{"compound": "Fe6AlAsN2", "space_group": "I-42m, #121", "method": "GGA-PBE", "a-axis length [Å]": 5.189, "c-axis length [Å]": 7.763, "density [g cm⁻³]": 7.387, "avg. NN distance rNN [Å]": 2.000, "shortest interatomic distance [Å]": 1.886}
{"compound": "ZrTi2N3", "space_group": "I4/mmm, #139", "system": "neutral vacant Zr site (VZr), 30-atom supercell", "method": "AM05", "electronic DOS in a window of about ±0.4 eV centered on the Fermi energy [states/eV per atom]": 0.343}
{"compound": "B2 NiAl", "space_group": "Pm-3m", "system": "(110) surface, 8.1 Å film", "method": "GGA-PBE", "remark": "doubtful: it includes the strain energy of another functional's geometry", "E_surf [J/m²]": 1.5}
{"compound": "Ga2PAs", "space_group": "Pmc21", "system": "(110) surface, 6.9 Å film", "method": "HSE06@PBE", "electron affinity (EA) [eV]": 3.5}
{"compound": "GeSb2Se4", "space_group": "R3m, #160", "method": "GGA-PBE", "computed direct gap Eg,dir [eV]": 0.420}
{"compound": "ordered Na0.5Li0.5TaO3", "space_group": "R3, #146", "system": "Pb substituting for Na (PbNa), sublattice concentration 1/4", "method": "GGA-PBE", "a-axis length [Å]": 5.477, "c-axis length [Å]": 13.89, "average nearest-neighbor distance at the 6-coordinate dopant site [Å]": 2.601, "relative change in volume per atom [%]": 2.982}
{"compound": "2H-silicon carbide (10-10)", "system": "H-passivated thin film, t = 13.4 Å", "method": "rSCAN", "remark": "doubtful: it includes the strain energy of another functional's geometry", "surface formation energy with respect to the bulk and H2 molecules [J/m²]": -0.038}
{"compound": "TiWGe2Si2 (110)", "space_group": "F222, #22", "system": "film 8.2 angstroms in thickness", "method": "r²SCAN", "E_vac − EF [eV]": 4.3}
{"compound": "Ga2TeSe", "space_group": "P63mc", "system": "sheet, 3 layers", "method": "revTPSS", "remark": "doubtful", "electron affinity (EA) [eV]": 3.8}
{"compound": "NbSiC2", "space_group": "P63mc", "system": "(10-10) surface, 11.0 Å film", "method": "r²SCAN", "E_vac − EF [eV]": 3.9}
{"compound": "InBPAs (11-20)", "space_group": "P3m1, #156", "system": "film 7.4 angstroms in thickness", "method": "GGA-PBEsol", "electron affinity (EA) [eV]": 4.2}
{"compound": "NiCu3 (110)", "space_group": "Pmmm, #47", "system": "film 4.2 angstroms in thickness", "method": "GGA-PBE", "E_vac − EF [eV]": 4.9}